DFT results

Calculations on the reaction O-H* + Hf(NMe2)4 → O-Hf(NMe2)3* + HNMe2 (Hf(NMe2)4 = tetrakis(dimethylamido)hafnium) at a full inhibitor layer of ethanol (bound by EtOH + OH* → C2H5O* + H2O; 5.7 per nm²), less one molecule per cell, on wurtzite CoO(0001) with 5.7 bridging OH per nm² (a model of native cobalt oxide) (supercell area 1.40 nm², p_gas = 10 Pa) with transition-state theory on rev-vdW-DF2//r²SCAN+rVV10 (remark: not checked against measurements; this method nearly closes the oxide's gap; with estimated vibrations) yield a lg(k/s⁻¹) for the reaction starting from the adsorbed state, 250 °C of -6.7.